1. oxidation of the Si-Si bond in the silicon cluster model Si(OH)$_3$-Si(SiH$_3$)$_3$ by H$_2$O$_2$ in aqueous solution, multistep oxidation in 1 M etchant with 3 extra explicit solvent waters: LC-ωPBE-D3(BJ)/SMD//B3LYP-D4 (remark: this method missed its lab check) complexation free energy at 25 °C (reactant complex minus separated reactants) 17.8 kJ/mol, relative Gibbs energy of the intermediate adduct (25 °C, separated reactants taken as zero) 82.0 kJ/mol, ΔG‡ of TS2 measured from the separated reactants at 25 °C (Si–O formation with Si–Si and O–O scission and 2 H transfers) 114.2 kJ/mol, G(product complex) − G(separated reactants) at 25 °C -490.6 kJ/mol
2. Si-O bond breaking by H$_2$O$_2$(aq), without O-O scission, in SiO$_2$ modeled as a SiF$_3$-OSiH$_3$ cluster, associative attack at 1 molar etchant, with 3 more water molecules included explicitly: ωB97M-V/C-PCM//B3LYP-D4 (remark: this method missed its lab check) complexation free energy at 25 °C (reactant complex minus separated reactants) 29.4 kJ/mol, free energy of the Si–O bond-forming transition state TS1 relative to the isolated reactants at 25 °C 42.4 kJ/mol, G$_{rel}$ of the 1st intermediate (adduct, T = 25 °C, referenced to separated reactants) 28.8 kJ/mol, ΔG(separated reactants → TS2) at 25 °C (H transfer) 41.6 kJ/mol, Gibbs free energy of the second intermediate (adduct) relative to the separated reactants at 25 °C 33.1 kJ/mol, free energy of the third transition state (Si–O bond forming, hydrogen transfer) with respect to the isolated reactants at 25 °C 65.7 kJ/mol
3. aqueous cleavage of the Si-O bond of Si(C(CH3)3)(CH3)2-OSiH3 (a cluster model of a silylated oxide or low-k film) by water, 3 additional explicit water molecules, pure water, direct pathway without an adduct: ωB97M-V/SMD//B3LYP-D4 (remark: this method missed its lab check) complexation free energy at 25 °C (reactant complex minus separated reactants) 18.2 kJ/mol, activation free energy with respect to the isolated reactants at 25 °C (Si–O scission with new Si–O bond formation and 4 H transfers) 159.5 kJ/mol, G(product complex) − G(separated reactants) at 25 °C 28.3 kJ/mol
4. cleavage of the Si–N bond in the cluster model Si(OSiH$_3$)$_2$(NH$_2$)–NHSiH$_3$ of silicon oxynitride by HF$_2$⁻ and NH$_4$⁺ in water, 1 M pre-complexed etchant, +3 explicit H2O, associative route: r2SCAN-D4/SMD//B3LYP-D4 (remark: this method missed its lab check) complexation free energy at 25 °C (reactant complex minus separated reactants) 17.7 kJ/mol, free energy of the Si–F bond-forming transition state TS1 relative to the isolated reactants at 25 °C 22.8 kJ/mol, G$_{rel}$ of the 1st intermediate (adduct, T = 25 °C, referenced to separated reactants) -30.7 kJ/mol, G$_{rel}$(TS2) at 25 °C (Si–F bond making, isolated reactants = 0) 4.6 kJ/mol, Gibbs free energy of the second intermediate (adduct) relative to the separated reactants at 25 °C -25.9 kJ/mol, free energy of the H-transfer transition state TS3 relative to the isolated reactants at 25 °C -28.9 kJ/mol
5. the aqueous cleavage of the Mo-O bond of MoO2(OH)-OMoO2OH (a cluster model of MoO3) by NH2OH (by its O), 3 further explicit waters, etchant at 1 mol/L, a path on which the metal first binds the new group: ωB97M-V/C-PCM//B3LYP-D4 (remark: this method missed its lab check; includes the metal's uptake of water; the metal may hold too few waters; forms with a further bridge, which can be much lower, were left out) complexation free energy at 25 °C (reactant complex minus separated reactants) -52.6 kJ/mol, ΔG$_{TS1}$ referenced to the separate reactants (Mo–O bond making and H transfer, T = 25 °C) -11.2 kJ/mol, Gibbs free energy change from the separated reactants to the bond-intact intermediate bearing a new non-water ligand on the metal center at 25 °C -52.9 kJ/mol, Gibbs energy at 25 °C of the second transition state, where the molybdenum–oxygen bond breaks, referenced to infinitely separated reactants -11.4 kJ/mol, G(product complex) − G(separated reactants) at 25 °C -28.4 kJ/mol
6. the aqueous cleavage of the Si-N bond of Si(OH)3-NHSiH3 (a cluster model of silicon nitride) by H3PO4, 4 further explicit waters, etchant at 1 mol/L, associative path: ωB97M-V/C-PCM//B3LYP-D4 (remark: this method missed its lab check) complexation free energy at 25 °C (reactant complex minus separated reactants) 25.8 kJ/mol, free energy of the Si–O bond-forming transition state TS1 relative to the isolated reactants at 25 °C 37.0 kJ/mol, relative Gibbs energy of the intermediate adduct (25 °C, separated reactants taken as zero) 14.2 kJ/mol, Gibbs energy at 25 °C of the second transition state, where the silicon–nitrogen bond breaks, referenced to infinitely separated reactants 29.1 kJ/mol, G(product complex) − G(separated reactants) at 25 °C -29.4 kJ/mol
7. Si-O bond breaking by OH⁻(aq) in SiO$_2$ modeled as a Si(OH)F$_2$-OSiH$_3$ cluster, associative attack at 1 molar etchant, with 2 more water molecules included explicitly: ωB97M-V/SMD//B3LYP-D4 (remark: this method missed its lab check) complexation free energy at 25 °C (reactant complex minus separated reactants) -47.6 kJ/mol, Gibbs free energy of the first transition state (Si-O bond formation and 2 H transfers) relative to the separated reactants at 25 °C 4.4 kJ/mol, relative Gibbs energy of the intermediate adduct (25 °C, separated reactants taken as zero) -69.2 kJ/mol, Gibbs energy at 25 °C of the second transition state, where the silicon–oxygen bond breaks, referenced to infinitely separated reactants -14.9 kJ/mol, G(product complex) − G(separated reactants) at 25 °C -58.4 kJ/mol
8. aqueous cleavage of the Si-Si bond of SiF3-SiH2BH3⁻ (a cluster model of boron-doped silicon) by HF, 3 further explicit waters, etchant at 1 mol/L: DLPNO-CCSD(T)/CBS//B3LYP-D4 plus ωB97M-V/SMD solvation (remark: this method missed its lab check) complexation free energy at 25 °C (reactant complex minus separated reactants) 30.2 kJ/mol, G(product complex) − G(separated reactants) at 25 °C -92.4 kJ/mol
9. aqueous reaction of HF with Si(NH$_2$)$_2$(OH)–NHSiH$_3$ (a molecular model of silicon nitride) to cleave the Si–N linkage, 1 extra explicit H2O, 1 M etchant, associative mechanism: ωB97M-V/C-PCM//B3LYP-D4 (remark: this method missed its lab check) complexation free energy at 25 °C (reactant complex minus separated reactants) 8.8 kJ/mol, free energy of the Si–F bond-forming transition state TS1 relative to the isolated reactants at 25 °C 22.2 kJ/mol, G$_{rel}$ of the 1st intermediate (adduct, T = 25 °C, referenced to separated reactants) -47.8 kJ/mol, TS2 free energy vs. free reactants (2 H transfers, 25 °C) 30.6 kJ/mol, Gibbs free energy of the second intermediate (adduct) relative to the separated reactants at 25 °C 11.5 kJ/mol, G(TS3, Si-N breaking) − ΣG(isolated reactants) at 25 °C 16.5 kJ/mol
10. the aqueous oxidation of the Si-H bond of Si(SiH3)3-H (a cluster model of silicon) by HO2⁻, 1 further explicit water, etchant at 1 mol/L, multistep oxidation: ωB97M-V/C-PCM//B3LYP-D4 (remark: this method missed its lab check; with so few waters the separated reactants lie too high, so the etchant seems too reactive) complexation free energy at 25 °C (reactant complex minus separated reactants) 17.6 kJ/mol, relative Gibbs energy of the intermediate adduct (25 °C, separated reactants taken as zero) -4.7 kJ/mol, G(product complex) − G(separated reactants) at 25 °C -417.3 kJ/mol
11. the aqueous cleavage of the Nb-N bond of NbO(OH)2-NHNbO(OH)2 (a cluster model of the oxidised surface of a nitride of Nb) by HF2⁻, 3 further explicit waters, etchant at 1 mol/L, a path on which the metal first binds the new group: ωB97M-V/C-PCM//B3LYP-D4 (remark: this method missed its lab check; includes the metal's uptake of water; the metal may hold too few waters; forms with a further bridge, which can be much lower, were left out) complexation free energy at 25 °C (reactant complex minus separated reactants) -100.9 kJ/mol, free energy of the Nb–F bond-forming transition state TS1 relative to the isolated reactants at 25 °C -87.7 kJ/mol, G$_{rel}$ of the 1st intermediate (intact bond, new metal-bound group other than H2O, T = 25 °C, referenced to separated reactants) -140.6 kJ/mol, free energy of intermediate 2, with the bond unbroken and a new non-aqua ligand on the metal centre, relative to the isolated reactants at 25 °C -166.6 kJ/mol, G(product complex) − G(separated reactants) at 25 °C -220.2 kJ/mol
12. aqueous-phase scission of the aluminum–phosphorus bond in Al(OH)$_2$(H$_2$O)-PH$_2$ (a molecular model for AlP) by HBr, microsolvated by 3 additional H2O, c(preassociated etchant) = 1 mol/L, entering ligand first adds to the metal center: ωB97M-V/C-PCM//B3LYP-D4 (remark: this method missed its lab check; includes the metal's uptake of water; the metal may hold too few waters) complexation free energy at 25 °C (reactant complex minus separated reactants) -29.4 kJ/mol, ΔG(TS1) vs. separated reactants (H transfer, 25 °C) 8.3 kJ/mol, relative free energy of intermediate 1 from the separated reactants, bond intact and no new group except water on the metal, 25 °C -94.7 kJ/mol, G$_{rel}$(TS2) at 25 °C (Al–Br bond making, isolated reactants = 0) -61.5 kJ/mol, free energy of intermediate 2, with the bond unbroken and a new non-aqua ligand on the metal centre, relative to the isolated reactants at 25 °C -70.3 kJ/mol, G(product complex) − G(separated reactants) at 25 °C -99.8 kJ/mol
13. the aqueous cleavage of the Si-N bond of SiF3-NHSiF3 (a cluster model of silicon nitride) by water, 3 further explicit waters, in pure water, associative path: PBE0-D3(BJ)/SMD//B3LYP-D4 (remark: this method missed its lab check) complexation free energy at 25 °C (reactant complex minus separated reactants) 18.4 kJ/mol, free energy of the Si–O bond-forming transition state TS1 relative to the isolated reactants at 25 °C 26.4 kJ/mol, G$_{rel}$ of the 1st intermediate (adduct, T = 25 °C, referenced to separated reactants) -13.8 kJ/mol, Gibbs free energy of the second intermediate (adduct) relative to the separated reactants at 25 °C -19.5 kJ/mol, G$_{rel}$ of the 3rd TS (2 H transfers, T = 25 °C, separated reactants as reference) 12.2 kJ/mol, relative free energy ΔG of the adduct INT3 at 25 °C with the separated reactants as reference -6.6 kJ/mol
14. aqueous-phase scission of the silicon–oxygen bond in Si(OH)$_2$F-OSi(OH)$_3$ (a molecular model for SiO$_2$) by H$_3$PO$_4$, associative attack at 1 molar etchant, with 3 more water molecules included explicitly: ωB97M-V/C-PCM//B3LYP-D4 (remark: this method missed its lab check) complexation free energy at 25 °C (reactant complex minus separated reactants) -3.9 kJ/mol, G$_{rel}$ of the 1st intermediate (adduct, T = 25 °C, referenced to separated reactants) 17.1 kJ/mol
15. the aqueous cleavage of the Zr-O bond of Zr(OH)F2-OZr(OH)3 (a cluster model of ZrO2) by HF with H3O⁺, 3 further explicit waters, etchant at 1 mol/L, its parts already together, a path on which the metal first binds the new group: ωB97M-V/C-PCM//B3LYP-D4 (remark: this method missed its lab check; includes the metal's uptake of water; the metal may hold too few waters; forms with a further bridge, which can be much lower, were left out) complexation free energy at 25 °C (reactant complex minus separated reactants) -180.8 kJ/mol, free energy of the Zr–F bond-forming transition state TS1 relative to the isolated reactants at 25 °C -170.2 kJ/mol, G$_{rel}$ of the 1st intermediate (intact bond, new metal-bound group other than H2O, T = 25 °C, referenced to separated reactants) -229.3 kJ/mol, TS2 free energy vs. free reactants (2 H transfers, 25 °C) -182.8 kJ/mol, free energy of intermediate 2, with the bond unbroken and a new non-aqua ligand on the metal centre, relative to the isolated reactants at 25 °C -232.5 kJ/mol, G(TS3, Zr-O breaking) − ΣG(isolated reactants) at 25 °C -184.3 kJ/mol
16. F⁻-induced cleavage of the Si-C bond of Si(OH)$_3$-CF$_3$ in water (cluster model of an as-deposited or plasma-treated low-k film), associative attack at 1 molar etchant, with 3 more water molecules included explicitly: r2SCAN-D4/SMD//B3LYP-D4 (remark: this method missed its lab check) complexation free energy at 25 °C (reactant complex minus separated reactants) -6.1 kJ/mol, free energy of the Si–F bond-forming transition state TS1 relative to the isolated reactants at 25 °C 8.5 kJ/mol, relative Gibbs energy of the intermediate adduct (25 °C, separated reactants taken as zero) -22.4 kJ/mol, ΔG‡(TS2) with respect to the separated reactants for Si–C scission with H transfer at 25 °C 45.4 kJ/mol, G(product complex) − G(separated reactants) at 25 °C -94.1 kJ/mol